V_O (q = 0) (on the site with bonds of Hf 2.04, Hf 2.05, Hf 2.14 Å) in monoclinic hafnium oxide (neutral charge state) was studied in hybrid DFT (HSE06) (remark: this method missed its lab check), where its formation energy (against half a free O2 molecule) equals 6.57 eV.
Within hybrid DFT (HSE06), a Schottky pair in CsCl-type cesium bromide (remark: not checked against measurements) is found to have a formation energy (far apart and fully charged) of 1.04 eV.
Within DFT (r2SCAN), v_O (q = 0) in wurtzite zinc oxide (neutral charge state) (remark: this method missed its lab check) is found to have a formation energy (against half a free O2 molecule) of 4.07 eV.
A Schottky pair in rocksalt strontium sulfide was studied in hybrid DFT (HSE06) (remark: not checked against measurements), where its formation energy (far apart and fully charged) equals 5.28 eV.
A Schottky pair in rocksalt barium sulfide was studied in RPA+ on HSE06's orbitals (remark: not checked against measurements), where its formation energy (far apart and fully charged) equals 5.13 eV.
V_O (q = 0) in corundum alumina (neutral charge state) was studied in hybrid DFT (HSE06) (remark: this method missed its lab check), where its formation energy (against half a free O2 molecule) equals 7.14 eV.
Within RPA+ on HSE06's orbitals, v_Cl (q = 0) in rocksalt rubidium chloride (neutral charge state, unpaired electrons: 1) (remark: this method missed its lab check) is found to have a formation energy (against half a free Cl2 molecule) of 4.89 eV.
Within RPA+ on r²SCAN's orbitals, v_O (q = 0) (on the site with bonds of Ga 1.94, In 2.21, In 2.21, In 2.23 Å) in ordered crystalline IGZO (neutral charge state) (remark: this method missed its lab check) is found to have a formation energy (against half a free O2 molecule) of 5.04 eV.
A Schottky pair in rocksalt magnesium sulfide was studied in RPA+ on HSE06's orbitals (remark: not checked against measurements), where its formation energy (far apart and fully charged) equals 4.08 eV.
Within RPA+ on r²SCAN's orbitals, v_F (q = 0) in rocksalt potassium fluoride (neutral charge state, unpaired electrons: 1) (remark: not checked against measurements) is found to have a formation energy (against half a free F2 molecule) of 6.61 eV.
V_O (q = 0) (on the site with bonds of Ga 1.87, Ga 2.01, Ga 2.08, Ga 2.08 Å) in β-gallium oxide (neutral charge state) was studied in DFT (r2SCAN) (remark: this method missed its lab check), where its formation energy (against half a free O2 molecule) equals 5.13 eV.
A neutral F vacancy in BaF2 (fluorite-type, charge 0, unpaired electrons: 1) was studied in DFT (r2SCAN) (remark: not checked against measurements), where its formation energy (against half a free F2 molecule) equals 6.72 eV.